Calculated properties

monoclinic BiIrO4 (bismuth iridium oxide) (P21/c, no. 14)
functional: DFT (r2SCAN)
volume per atom: 13 A^3/atom

hexagonal La3Nd2Ge3 (lanthanum neodymium germanide) (P63/mcm, no. 193)
functional: DFT (r2SCAN)
shear modulus G: 27 GPa
Young's modulus of elasticity: 70 GPa

monoclinic K16CoMo7O32 (potassium cobalt molybdenum oxide) (Pm, no. 6)
functional: r2SCAN+U
volume per atom: 18 A^3/atom

monoclinic PdInTe4 (palladium indium telluride) (C2/c, no. 15), orbitals: In Pd Te
functional: r2SCAN+rVV10
ratio of In s PDOS to total DOS at EF (freestanding layer): 1 %
In p contribution to the monolayer DOS at the Fermi level: 2 %
ratio of Pd s PDOS to total DOS at EF (freestanding layer): 0.00 %
Pd d-orbital character of the states at EF in the freestanding monolayer: 3 %
ratio of Te s PDOS to total DOS at EF (freestanding layer): 1 %
Te p contribution to the monolayer DOS at the Fermi level: 91 %

orthorhombic Tl2ZrO5 (thallium zirconium oxide) (Pnma, no. 62)
functional: DFT (r2SCAN)
formation energy: -1.8 eV atom⁻¹

orthorhombic Mg2Al2O5 (magnesium aluminum oxide) (Pmma, no. 51), Cu in an interstitial position
functional: the study of a defect (r2SCAN, against HSE06's band edges, with one trapped carrier's self-interaction removed)
energy of formation of the defect with the Fermi energy at the gap centre, in the growth limit that favours it: 2.74 eV
E_f(Cu_i) at EF = E_VBM + Eg/2 with μ_Cu at its elemental value: 2.74 eV

Si2ON2 (Cmc21)
functional: DFT (r2SCAN)
calculated lowest direct bandgap: 5.61 eV

tetragonal In2Se2S (I41md, no. 109)
functional: r2SCAN+rVV10
shear modulus G: 8 GPa
Young's modulus of elasticity: 20 GPa

hexagonal ditungsten trinitride (W2N3) (P63/mcm, no. 193)
functional: DFT (r2SCAN)
incompressibility: 287 GPa

(001) orthorhombic HfZr2TiSi6Se2 surface (Pmma, no. 51)
functional: DFT (r2SCAN)
remark: on the first side of (001), next to Se and Zr
r2SCAN H2(g) dissociative chemisorption barrier: 2.09 eV
r²SCAN co-adsorption energy of adjacent H2 fragments: 1.83 eV
transition-state energy ETS for dissociative adsorption of H2 (r²SCAN): 2.09 eV

triclinic K3BaTcSb3F24 (P1, no. 1)
functional: a learned potential, on a structure that the potential relaxed and DFT didn't
volume of the MLFF-optimized structure without DFT optimization: 14.39 A^3/atom
MLIP formation energy (MLIP-relaxed structure, no DFT relaxation): -2.803 eV atom⁻¹
ΔE_MLIP vs. competing phases (MLIP-relaxed, not DFT-relaxed): 16 meV/atom

CsMgScSe2S (P21/m), (001) surface
functional: r2SCAN+rVV10
CBM depth below vacuum (semi-local functional): 0.47 eV
ionisation energy I at the semilocal level: 2.80 eV

RaHf2N3 (P-3m1)
functional: DFT (r2SCAN)
incompressibility: 160 GPa

orthorhombic SrGa4Se7 (strontium gallium selenide) (Pmn21, no. 31)
functional: r2SCAN+rVV10
incompressibility: 25 GPa

monoclinic CuTaO3 (copper tantalum oxide) (C2/m, no. 12)
functional: r2SCAN+U+rVV10
formation energy: -2.3 eV atom⁻¹

monoclinic Ag2HgGeSeS3 (Cm, no. 8)
functional: DFT (r2SCAN)
ionisation energy of a hydrogen-like donor: 6.6 meV
effective donor Bohr radius aD: 75.1 Å
effective static dielectric constant seen by a point charge: 14.6

rhombohedral Pb2Mo3O8 (lead molybdenum oxide) (R3m, no. 160)
functional: DFT (r2SCAN)
volumetric mass density: 7.15 g/cc
formation energy ΔEcp relative to the most competing phases: 23 meV/atom
crystal binding energy relative to isolated atoms: 5.34 eV atom⁻¹

SrHf2(CN2)5 (Pmmm), (110) surface
functional: DFT (r2SCAN)
ionization energy: 6.1 eV

Ni2GaGeSi2 (R3m)
functional: DFT (r2SCAN)
incompressibility: 137 GPa

orthorhombic Y2Ge5 (yttrium germanide) (Immm, no. 71), (112) face
functional: DFT (r2SCAN)
surface energy σ: 0.9 J m⁻²

rhombohedral tricalcium silicate
functional: DFT (r2SCAN)
volumetric mass density: 3.09 g/cc
crystal binding energy relative to isolated atoms: 6.04 eV atom⁻¹
observed: density 3.224 g/cm³ (hexagonal)

orthorhombic lanthanum scandate, ion: O, by: vacancy, directions: 3
functional: r2SCAN (on a learned potential's structures, which DFT didn't relax again where its forces were small, with any size correction from that potential's own relaxations)
3D O vacancy migration barrier: 0.66 eV

triclinic Cs2WO(O2)F4 (P1, no. 1)
functional: r2SCAN+rVV10
volumetric mass density: 5.34 g/cc
formation energy ΔEcp relative to the most competing phases: 73 meV/atom
crystal binding energy relative to isolated atoms: 4.79 eV atom⁻¹

rhombohedral LiTa(BO3)2 (R-3, no. 148)
functional: hybrid DFT (HSE06)
formation energy: -2.6 eV atom⁻¹